Within DFT (r2SCAN), MoNi2 (space group Fd-3m, #227) (remark: doubtful) is found to have an electron-phonon coupling parameter of 0.185 and an electron MFP at 300 K of 3.557 nm.
Within DFT (r2SCAN), TiNbMoSi6 (space group P2, #3) is found to have an electron-phonon coupling parameter of 0.351 and an electron MFP at 300 K of 8.048 nm.
Within DFT (r2SCAN), HfRh2Zn (space group Pmmm, #47) (at the lattice parameters of TaRh2Zn) is found to have an electron-phonon coupling parameter of 0.173 and an electron MFP at 300 K of 20.52 nm.
Within DFT (PBEsol), VW (space group P21/m, #11) is found to have an electron-phonon coupling parameter of 0.374 and an electron MFP at 300 K of 8.924 nm.
Ti3NbAl4 (space group C2, #5) was studied in DFT (r2SCAN) (remark: doubtful), where its electron-phonon coupling parameter equals 0.627 and its electron MFP at 300 K equals 1.933 nm.
NiSn2 (space group Fm-3m, #225) was studied in DFT (r2SCAN), where its electron-phonon coupling parameter equals 0.260 and its electron MFP at 300 K equals 15.32 nm.
Within DFT (r2SCAN), TaNiSi (space group F-43m, #216) (at a pressure of 15 GPa) (remark: doubtful) is found to have an electron-phonon coupling parameter of 1.445 and an electron MFP at 300 K of 1.503 nm.
CuPdP (space group F-43m, #216) was studied in DFT (r2SCAN), where its electron-phonon coupling parameter equals 0.734 and its electron MFP at 300 K equals 4.165 nm.
PtNiGeSi (space group Pmc21, #26) was studied in DFT (r2SCAN), where its electron-phonon coupling parameter equals 0.265 and its electron MFP at 300 K equals 10.58 nm.
Within DFT (r2SCAN), TiWGe2Si2 (space group F222, #22) is found to have an electron-phonon coupling parameter of 0.415 and an electron MFP at 300 K of 6.120 nm.
Within DFT (PBEsol), YScB4 (space group Pmmm) (1 + 1 superlattice) is found to have an electron-phonon coupling parameter of 0.349 and an electron MFP at 300 K of 10.33 nm.
Hf2Zr2CN (space group Cmmm, #65) was studied in DFT (r2SCAN), where its electron-phonon coupling parameter equals 0.378 and its electron MFP at 300 K equals 5.582 nm.
Hf2ZrVN2 (space group Pm, #6) (at the lattice parameters of Hf2TiVN2) was studied in DFT (PBEsol), where its electron-phonon coupling parameter equals 0.276 and its electron MFP at 300 K equals 6.184 nm.
Within DFT (PBEsol), L12 NbIr3 is found to have an electron-phonon coupling parameter of 0.217 and an electron MFP at 300 K of 18.94 nm.
TiMo2Cu (space group F-43m, #216) was studied in DFT (r2SCAN) (remark: doubtful), where its electron-phonon coupling parameter equals 1.034 and its electron MFP at 300 K equals 1.479 nm.
V3Rh5 (space group Amm2) was studied in DFT (PBEsol), where its electron-phonon coupling parameter equals 0.607 and its electron MFP at 300 K equals 2.987 nm.
Within DFT (r2SCAN), W2VSi6 (space group C222, #21) is found to have an electron-phonon coupling parameter of 0.229 and an electron MFP at 300 K of 8.896 nm.
Ta2VGe6 (space group C222, #21) was studied in DFT (r2SCAN), where its electron-phonon coupling parameter equals 0.715 and its electron MFP at 300 K equals 3.720 nm.
Within DFT (r2SCAN), PtZn2Al (space group Pmmn, #59) is found to have an electron-phonon coupling parameter of 0.401 and an electron MFP at 300 K of 10.90 nm.
Within DFT (r2SCAN), Mg3Rh2Ir (space group Cmmm) is found to have an electron-phonon coupling parameter of 0.221 and an electron MFP at 300 K of 14.63 nm.
W2IrRu (space group Cmmm, #65) was studied in DFT (r2SCAN), where its electron-phonon coupling parameter equals 0.616 and its electron MFP at 300 K equals 5.946 nm.
Within DFT (r2SCAN), WMoRu4Rh2 (space group Amm2, #38) (at the lattice parameters of WMoRu4Ag2) is found to have an electron-phonon coupling parameter of 0.460 and an electron MFP at 300 K of 6.479 nm.
PtAgCuAl3 (space group Pmm2, #25) was studied in DFT (r2SCAN), where its electron-phonon coupling parameter equals 0.462 and its electron MFP at 300 K equals 10.17 nm.
RuO2 (space group P42/mnm, #136) (applied [110]–[001] shear of +3.6%) was studied in DFT (r2SCAN), where its electron-phonon coupling parameter equals 0.625 and its electron MFP at 300 K equals 5.242 nm.